Simulation summary

At the HSE06 level, the (112) surface of TbPS4 (I41/acd) (ending in S over half a plane of S and S, from the bulk band edges) (remark: 4f levels left out) shows an electron affinity of 3.98 eV.
At the r2SCAN+rVV10 with HSE06 band edges level, a K-for-Ba substitution (K_Ba) in orthorhombic BaCaMgSbP (Cmc2_1) (at the allowed chemical potentials that minimize its formation energy) shows a formation energy with Fermi level in mid gap of 0.79 eV.
At the r2SCAN level, a monoclinic MgZn2Se3(010) slab (Cc) (MgZnSe2 termination above Zn2Se2) shows an outer atoms move out from slab middle (Se) of 0.16 Å, an outer atoms move out from slab middle (Mg) of -0.43 Å and an outer atoms move out from slab middle (Zn) of -0.50 Å.
At the r2SCAN+rVV10 with HSE06 band edges level, a C-for-P substitution (C_P) in cubic In4AsP3 (P-43m) shows a transition level above valence band (0/-1) of 0.04 eV and a transition level below conduction band (0/-1) of 1.10 eV.
According to r2SCAN, a hexagonal LiMg(NH3)2(BH4)3(10-10) slab (P6_3/m) (2 H termination above H) has a tensile surface stress averaged over directions of 0.2 N/m.
According to r2SCAN, hexagonal Ba2La3Si3O12F (P6_3/m) has a theoretical band gap of 5.35 eV.
According to CCSD(T) embedded in RPA+, diffusion of interstitial As in Y2O3 (yttria) (bixbyite, singly negative) (remark: this method missed its lab check) has a migration barrier (in all three dimensions) of 1.21 eV.
According to r2SCAN, a monoclinic Y2ZnO4(311) slab (C2/m) (2 Y termination above ZnO4) has a filled surface states above valence top of 0.11 eV and a tensile surface stress averaged over directions of 0.5 N/m.